Within LAK with a full core hole on r2SCAN geometries, the O atom (of those within 4 Å) whose 1s level changes most at an O vacancy (charge 0) in amorphous In-Ga mixed oxide with a molar In-to-Ga ratio of 1:1 (remark: such values missed their lab check; a learned potential made the glass; some sites may ionize in a larger cell; some sites aren't minima in HSE06; some sites include a lasting rearrangement of the glass) is found to have a mean of 32 site-resolved O K-edge NEXAFS onsets (threshold of 0.25 Mb, spectra broadened by 1 eV and calibrated to the experimental peak of ZnO) of 531.65 eV, a min E_onset of the O K edge (32 sites, σ_abs = 0.25 Mb, broadening 1 eV, aligned to exp. ZnO peak) of 530.31 eV, a max E_onset of the O K edge (32 sites, σ_abs = 0.25 Mb, broadening 1 eV, aligned to exp. ZnO peak) of 533.08 eV, a spread (1 s.d.) of the X-ray absorption onset at the oxygen K edge among 32 sites of 0.63 eV, an arithmetic mean of the oxygen K-edge onsets of the 5 sites whose bonding environment is 3 Ga (defined at 0.25 Mb, 1 eV spectral broadening, energy axis calibrated with the measured ZnO peak) of 532.70 eV and a mean O K-edge onset energy of the 11 sites coordinated by 2 In and 1 Ga (at a cross section of 0.25 Mb, 1 eV broadening, aligned to the experimental ZnO peak) of 531.21 eV.
Within HSE06+rVV10 on r2SCAN+rVV10 geometries, a single In adatom on free-standing pristine monolayer 1H-MoS2 under 2% biaxial tensile strain (as-landed position, N_sheet = 81 with PBC) (remark: the spin state depends on the k-mesh) is found to have a highest occupied level relative to vacuum on the atom side of -4.47 eV and a lowest unoccupied eigenvalue aligned to the electrostatic vacuum potential on the atom's side of -4.15 eV.
gaseous Ge(NH2)3 (name: triamidogermanium) was studied in G0W0@ωB97X-D3(BJ)//ωB97X-D3(BJ) (remark: not checked against measurements), where its binding energy of occupied level 1, counted from the highest, with levels of like energy grouped equals 7.5 eV, its binding energy of occupied level 2, counted from the highest, with levels of like energy grouped equals 9.7 eV, its binding energy of occupied level 3, counted from the highest, with levels of like energy grouped equals 10.2 eV, its binding energy of occupied level 4, counted from the highest, with levels of like energy grouped equals 10.5 eV, its binding energy of occupied level 5, counted from the highest, with levels of like energy grouped equals 11.2 eV and its binding energy of occupied level 6, counted from the highest, with levels of like energy grouped equals 13.2 eV.
Within HSE06 + one-dimensional multiphonon theory, the Sc(Al) defect in alpha-Al2O3 (N↑ − N↓ equivalent to 1 μB at q = +1 and 0 μB at q = 0) (remark: from an extrapolated curve; such values missed their lab check badly, and real capture can be far faster) is found to have a hole capture cross section by direct multiphonon emission at 300 K for the defect in charge state 0 of 2.1e-18 cm², a hole capture cross section by direct multiphonon emission at 150 K for the defect in charge state 0 of 2e-19 cm², a hole capture cross section by direct multiphonon emission at 450 K for the defect in charge state 0 of 1.1e-17 cm², a hole trapping coefficient at 300 K via direct multiphonon emission, trap charge state 0 prior to capture of 1.7e-11 cm³/s and an E_a(σ_p) near 300 K, q = 0 before capture of 0.11 eV.
Within r2SCAN-D4/SMD//B3LYP-D4 with no outer waters and a literature proton hydration energy, the dissociation of [Pb(C2H7NO)(H2O)4]²⁺ into [Pb(C2H7NO)(OH)]⁺, H⁺ and 3 H2O in water (ligand, in any protonation state: ethanolamine) (remark: the same calculation in ωB97M-V/SMD missed its lab check; the method's mean absolute error on like measurements is 4.0 log units) is found to have an acid ionization constant (pK_a) at 25 °C of 6.4.
A Br atom (bonded to 2 Zr of the surface) of reacted Br2 (split into Br (on Zr) and Br (on O and Zr)) on bare, unpassivated (-111) surface of the monoclinic polymorph of ZrO2 (coverage = 0.75/nm2) was studied in PBEsol ΔSCF on r2SCAN+rVV10 geometries (remark: its lab check passed, but had no case like this; other products may be lower), where its Br 3d5/2 BE (vs. E_vac of the adsorbate-free surface, one-point calibration to experiment) equals 73.58 eV.
Ge(OH)3–OGe(OH)3 + H3O⁺(aq) (Ge–O acid hydrolysis, GeO2 cluster model) (with 1 more explicit water and 1 M etchant, adduct-forming associative path) was studied in ωB97M-V/C-PCM//B3LYP-D4 (remark: this method missed its lab check; with so few waters the barrier may be far off), where its Gibbs energy of activation at 25 °C taken as the largest increase from the reactants or any preceding minimum equals 49.1 kJ mol⁻¹ and its base-10 logarithm of the per-bond Eyring rate in s⁻¹ at 25 °C and an etchant concentration of 1 mol L⁻¹ equals 4.2.
Within harmonic transition-state theory on r2SCAN+rVV10//rev-vdW-DF2, *CH3OH → *CH3O + *H on N(CH3)2*-precovered Mo(110), 4.5 N(CH3)2* nm⁻² (cell cross-section 1.12 nm^2) (remark: the same calculation in rev-vdW-DF2 missed its lab check on clean surfaces' barriers; the layer rearranges into a higher form than its reference, and a lower one may exist; any barrier to entering the layer is left out) is found to have a log10 γ (reaction probability per gas-phase collision with the surface, no blocking by the layer, 300 °C) of -1.5.
Within transition-state theory on r2SCAN+rVV10, a single gallium adatom on a bare InP(110) surface (remark: this method missed its lab check on barriers) is found to have a per-path rate constant for hopping in the lowest-barrier direction at 25 °C of 2.7e+09 s⁻¹, a per-path rate constant for hopping in the lowest-barrier direction at 100 °C of 1e+10 s⁻¹ and a per-path rate constant for hopping in the lowest-barrier direction at 250 °C of 4.5e+10 s⁻¹.
Within ωB97M-V//ωB97X-D3(BJ), the gas-phase ligand exchange Rh(acac)(cod) + SiH(CH3)3 → RhH(cod) + Si(CH3)3(OC(CH3)(CHC(CH3)(O))) (acac: acetylacetonate, cod: 1,5-cyclooctadiene) is found to have a transmission coefficient κ (Eckart tunneling, highest TS, 100 °C) of 1, a transmission coefficient κ (Eckart tunneling, highest TS, 200 °C) of 1, a transmission coefficient κ (Eckart tunneling, highest TS, 300 °C) of 1 and a transmission coefficient κ (Eckart tunneling, highest TS, 400 °C) of 1.
Within transition-state theory on HSE06-D3(BJ)//r2SCAN+rVV10 with a ωB97M-V cluster correction, the etch step (*O)3Si(NH2) + HF(g) + HF(g) → (*O)2SiF(NH2) + *OH + HF(g) (HF breaking the Si-O back bond, with a second HF as the proton's relay) on α-cristobalite SiO2(101) with 4.9 NH2 per nm² (1.63 nm² cell) (remark: r2SCAN+rVV10 missed its lab check on barriers; a higher saddle may lie on the way; the products lie above the transition state; the surface is metastable, as it has a lower form) is found to have a log base 10 of the per-second reaction rate constant of the adsorbed species at 25 °C of -14.1, a log base 10 of the per-second reaction rate constant of the adsorbed species at 250 °C of -2.8 and a log base 10 of the per-second reaction rate constant of the adsorbed species at 600 °C of 3.2.
the cleavage of adsorbed SiH2I2 to adsorbed SiH2I plus adsorbed I on Ru/Si-terminated CsCl-type RuSi(110) precovered to 6.2 CO per nm² (cell cross-section 0.97 nm^2) was studied in harmonic transition-state theory on optB88-vdW//rev-vdW-DF2 (remark: the same calculation in rev-vdW-DF2 missed its lab check on clean surfaces' barriers; the saddle has no imaginary mode on a rigid slab), where its common logarithm of the rate constant of the back reaction in s⁻¹ per site, at 300 °C and unit coverages equals -6.9 and its log10 γ (reaction probability per gas-phase collision with the surface, no blocking by the layer, 300 °C) equals -7.5.
the conversion of [Pt(OH)4(H2O)2] to [Pt(C3H4N2)(OH)4(H2O)] in water with uptake of C3H4N2 and release of H2O (ligand, in any protonation state: pyrazole) was studied in ωB97M-V/SMD//B3LYP-D4 with no outer waters (remark: not checked against measurements, and ωB97M-V/SMD's mean absolute error on binding constants is 9.3 log units), where its log10(K_eq) at T = 25 °C equals 9.6 and its standard Gibbs free energy of reaction at 25 °C equals -54.8 kJ mol⁻¹.
the aqueous reaction H10F2N4Si4 (SMILES F[Si]1(F)N[SiH2]N[SiH2]N[SiH2]N1) + H3PO4 → SiF2(OP(O)(OH)2)(NHSiH2NHSiH2NHSiH2NH2) (solutes in molecular (undissociated) form, 1 M in pure water, implicit solvation only) was studied in LC-ωPBE-D3(BJ)/SMD//B3LYP-D4 (remark: checked against only a few measurements), where its Gibbs free energy change for the reaction at 25 °C equals -42.4 kJ mol⁻¹.
single layer PbGeSe2 of SnS type (upper: Ge and Se, lower: Pb and Se) (polar displacement along the cell diagonal, own relaxed lattice) was studied in DFT (PBEsol) (remark: not checked against measurements), where its energy referenced to the polar state equals 12.84 meV per 4-atom cell.
a bilayer of GaSe-type Ga2SSe (Se-Ga-Ga-S from the bottom) on GaS in AbbA AccA stacking (sites lettered from the bottom, anions in capitals, strained to a common lattice) was studied in DFT-LDA (remark: not checked against measurements), where its relative energy with respect to AbbA BaaB stacking equals 50.85 meV per unit cell, its perpendicular distance between facing atomic planes of neighbouring layers equals 3.771 angstrom and its electrostatic potential offset between vacuum plateaus (top minus bottom) equals -228.5 mV.
an O vacancy near the interface of HfO2 on Si(001) (2.7 Å into the amorphous HfO2 from interface 1, the upper (001) face of Si against HfO2, total charge 0, reaction: the O vacancy + H2 → 2 H on its cations) was studied in r2SCAN meta-GGA (remark: one path at one site in one model; the start was held apart, and is no minimum; the H2 is bound to the site; a doubtful saddle; no saddle lies above both ends; only H's modes are counted; not checked against measurements), where its zero-point energy correction to the forward activation energy, with hydrogen equals 0.000 eV, its change in forward barrier height due to zero-point energy, deuterated equals 0.000 eV, its zero-point energy correction to the reverse barrier for hydrogen equals 0.029 eV, its change in reverse barrier height due to zero-point energy, D case equals 0.020 eV, its zero-point energy of the products minus that of the reactants, with hydrogen equals -0.029 eV and its ZPE(final state) − ZPE(initial state), D isotope equals -0.020 eV.
Within r2SCAN meta-GGA, Zn migration by the interstitial mechanism in Pd2Si [P-62m] is found to have a net Bader charge of the Zn atom in the transition state of 0.32 e, a m_Zn at the TS of 0 μB, a defect relaxation volume in the saddle-point configuration of 25.5 Å^3, a shortest Zn-Pd interatomic distance at the saddle point of 2.28 angstrom and a shortest Zn-Si interatomic distance at the saddle point of 2.31 angstrom.
gas-phase ligand exchange between TaBr5 and BCl3 to form TaBr4Cl and BBrCl2 was studied in transition-state theory with Eckart tunneling on r2SCAN-D4//ωB97X-D3(BJ) (remark: not checked against measurements), where its log₁₀ of the rate coefficient in cm³ molecule⁻¹ s⁻¹ at 100 °C in the high-pressure limit equals -17.4, its log₁₀ of the rate coefficient in cm³ molecule⁻¹ s⁻¹ at 200 °C in the high-pressure limit equals -16.9, its log₁₀ of the rate coefficient in cm³ molecule⁻¹ s⁻¹ at 300 °C in the high-pressure limit equals -16.5 and its log₁₀ of the rate coefficient in cm³ molecule⁻¹ s⁻¹ at 400 °C in the high-pressure limit equals -16.3.
Within rev-vdW-DF2, CH3Cl on Al-terminated D0₂₃-ZrAl3(110) (remark: this method missed its lab check on binding energies) is found to have a harmonic free energy of adsorption at 10 Pa and 200 °C of 0.66 eV, a harmonic free energy of adsorption at 10 Pa and 300 °C of 0.85 eV and a harmonic free energy of adsorption at 10 Pa and 400 °C of 1.05 eV.
a single interstitial Y atom in a-HfO2 (net charge +3, mean of the cells) was studied in r2SCAN meta-GGA (remark: a learned potential made the glass), where its Bader charge of Y in the initial-state minimum before the hop equals 2.27 e, its net spin moment at the initial site of the migration path equals 0.0 μB, its minimum Y–neighbour separation at the beginning of the migration path equals 2.20 angstrom and its network deformation energy of the glass in the initial configuration of the diffusion hop equals 4.81 eV.
a dangling bond of N3≡Ga• type near the GaN(1-100)/SiO2 interface (0.7 Å into the GaN from interface 2, total charge 0, reaction: Ga• + HF → Ga-F + H) was studied in LC-ωPBE (remark: one path at one site in one model; an end point may not be fully relaxed; more than one step, with one saddle converged; not checked against measurements), where its E_TS relative to neutral DB + HF(g) equals 1.86 eV.
An O atom (bonded to 2 In and 2 Zn at 1.89 to 2.21 Å) in amorphous In-Zn mixed oxide with a molar In-to-Zn ratio of 2:1 (pristine, quenched model 4) was studied in HSE06 on r2SCAN geometries (remark: such values missed their lab check; a learned potential made the glass), where its ¹⁷O quadrupole coupling C_Q (eQV_zz/h) equals -2.05 MHz.
Within r2SCAN ΔSCF, an O atom (neighbours Ga at 1.88 Å (which has 3 O), Ga at 1.88 Å (4 O), Ga at 1.92 Å (4 O); 2.52 Å from the defect) at an O vacancy holding one H (charge -1; as H on metal; the missing O was bonded to 3 Ga; nearest metals Ga at 1.6 Å, Ga at 2.1 Å, Ga at 2.9 Å, In at 3.1 Å and In at 3.4 Å) in amorphous In-Ga mixed oxide with a molar In-to-Ga ratio of 1:2 (remark: not checked against measurements; a learned potential made the glass; metals trap two of the electrons, and in HSE06 such forms are almost never as stable as charge +1; includes a lasting rearrangement of the glass; without the cell's charged background, about 0.2 eV higher per unit of positive charge) is found to have an oxygen 1s core-level binding energy minus its mean value in the film without defects of 0.52 eV.